First-principles data

- O-site C near the a-HfO2/a-InGaZnO4 interface, 6.7 Å into the a-InGaZnO4 from interface 1: TASK (remark: one site in one model; a metastable level in HSE06; the glass itself may hold the carrier; includes a wider rearrangement of the stack; an unsure charge correction; the same calculation in HSE06 missed its lab check) (+6/+4) charge transition level above the a-InGaZnO4 VBM 2.32 eV
- SiHI3* → SiI3* + H* on the Si-terminated Mo5Si3(110) surface: rev-vdW-DF2 (remark: it probably has a faster way to split; DFT didn't follow the whole path) TS Si···H distance (bond cleavage) 1.53 Å, modulus of the imaginary harmonic frequency of the transition structure on a rigid slab 38 cm-1, net atomic Bader charges summed over the adsorbate in the transition state -0.11 e, ZPE correction to Ea,fwd -0.02 eV